Simulation summary

[DFT-PBEsol] tetragonal RuPt₂NiAl₄ [I4/mmm], Ag substitutional on Ni (Ag_{Ni}), 1 out of 4: density of states within about 0.4 eV of the Fermi energy = 0.333 states/eV per atom